## Sb₃AsTe₆ in P2₁/m
G0W0@r²SCAN (with r²SCAN's spin-orbit coupling added) results
calculated smallest direct gap from G0W0 with spin-orbit coupling: 0.35 eV
calculated difference between the direct and fundamental band gaps (G0W0+SOC): 0.07 eV

## SrTeSe3 in P212121
G0W0@r²SCAN (with r²SCAN's spin-orbit coupling added) results
calculated smallest direct gap from G0W0 with spin-orbit coupling: 1.44 eV
calculated difference between the direct and fundamental band gaps (G0W0+SOC): 0.32 eV

## Ba2AcZr3AsO8 in P4/nmm
G0W0@r²SCAN (with r²SCAN's spin-orbit coupling added) results
calculated smallest direct gap from G0W0 with spin-orbit coupling: 2.18 eV
calculated difference between the direct and fundamental band gaps (G0W0+SOC): 0.03 eV

## GeSe₂ (germanium diselenide) in Fdd2
G0W0@r²SCAN (with r²SCAN's spin-orbit coupling added) results
calculated smallest direct gap from G0W0 with spin-orbit coupling: 2.91 eV
calculated difference between the direct and fundamental band gaps (G0W0+SOC): 0.03 eV

## SrBiO₂Cl in Cmcm
G0W0@r²SCAN (with r²SCAN's spin-orbit coupling added) results
calculated smallest direct gap from G0W0 with spin-orbit coupling: 5.02 eV
calculated difference between the direct and fundamental band gaps (G0W0+SOC): 0.06 eV

## Lu2YO3(OH)Se in R-3m
G0W0@r²SCAN (with r²SCAN's spin-orbit coupling added) results
calculated smallest direct gap from G0W0 with spin-orbit coupling: 3.59 eV
calculated difference between the direct and fundamental band gaps (G0W0+SOC): 0.00 eV

## HgZn₂BeTe₄ in I4̄2m
G0W0@r²SCAN (with r²SCAN's spin-orbit coupling added) results
calculated smallest direct gap from G0W0 with spin-orbit coupling: 1.98 eV
calculated difference between the direct and fundamental band gaps (G0W0+SOC): 0.00 eV

## Hg3BeS4 in I-42m
G0W0@r²SCAN (with r²SCAN's spin-orbit coupling added) results
calculated smallest direct gap from G0W0 with spin-orbit coupling: 1.44 eV
calculated difference between the direct and fundamental band gaps (G0W0+SOC): 0.00 eV

## La₂Y₃TaWO₁₂ in C2
G0W0@r²SCAN (with r²SCAN's spin-orbit coupling added) results
calculated smallest direct gap from G0W0 with spin-orbit coupling: 2.97 eV
calculated difference between the direct and fundamental band gaps (G0W0+SOC): 0.00 eV

## Li₈TlBi₂InO₁₂ in P2
G0W0@r²SCAN (with r²SCAN's spin-orbit coupling added) results
calculated smallest direct gap from G0W0 with spin-orbit coupling: 2.18 eV
calculated difference between the direct and fundamental band gaps (G0W0+SOC): 0.00 eV

## NaNbF₆ (sodium hexafluoroniobate) in R3̄
G0W0@r²SCAN (with r²SCAN's spin-orbit coupling added) results
calculated smallest direct gap from G0W0 with spin-orbit coupling: 10.14 eV
calculated difference between the direct and fundamental band gaps (G0W0+SOC): 0.02 eV

## NaBC in Cmce
G0W0@r²SCAN results
calculated smallest direct gap from G0W0 with spin-orbit coupling: 1.74 eV
calculated difference between the direct and fundamental band gaps (G0W0+SOC): 0.50 eV

## Cd7(BO3)4 in P21/c
G0W0@r²SCAN (with r²SCAN's spin-orbit coupling added) results
calculated smallest direct gap from G0W0 with spin-orbit coupling: 3.00 eV
calculated difference between the direct and fundamental band gaps (G0W0+SOC): 0.17 eV

## Mg₄Se₃S in Pm3̄m
G0W0@r²SCAN (with r²SCAN's spin-orbit coupling added) results
calculated smallest direct gap from G0W0 with spin-orbit coupling: 3.63 eV
calculated difference between the direct and fundamental band gaps (G0W0+SOC): 0.00 eV

## K4Ta2Se9 in P-1
G0W0@r²SCAN (with r²SCAN's spin-orbit coupling added) results
calculated smallest direct gap from G0W0 with spin-orbit coupling: 2.91 eV
calculated difference between the direct and fundamental band gaps (G0W0+SOC): 0.04 eV

## Sr₉Sn₃O₂ in P3̄m1
G0W0@r²SCAN (with r²SCAN's spin-orbit coupling added) results
calculated smallest direct gap from G0W0 with spin-orbit coupling: 0.38 eV
calculated difference between the direct and fundamental band gaps (G0W0+SOC): 0.00 eV